Simulation summary

| Compound | Case | Theory | Remark | Result |
|---|---|---|---|---|
| amorphous mixed oxide of indium, gallium and zinc in the atomic proportions 2:1:3 | O atom (bonded to 1 In, 1 Ga and 2 Zn at 1.98 to 2.28 Å), defect-free, quenched sample 6 | LAK on r²SCAN geometries | such values missed their lab check; a learned potential made the glass | ¹⁷O NMR quadrupolar coupling parameter C_Q 2.03 MHz |
| non-crystalline Ga-Zn oxide of metal composition Ga:Zn = 1:1 | O atom (neighbours Ga at 1.86 Å (which has 4 O), Ga at 1.86 Å (5 O), Zn at 2.21 Å (4 O), Zn at 2.27 Å (5 O); 2.61 Å from the defect) at an O vacancy (charge +2; the missing O was bonded to 2 Ga and 1 Zn; nearest metals Zn at 1.5 Å, Ga at 2.1 Å, Ga at 2.9 Å, Zn at 3.1 Å and Ga at 3.3 Å) | HSE06 on r²SCAN geometries | such values missed their lab check; a learned potential made the glass; includes a lasting rearrangement of the glass; the sign means little, as η is near 1 | ¹⁷O NMR quadrupolar coupling parameter C_Q -3.90 MHz; EFG asymmetry parameter η 0.95 |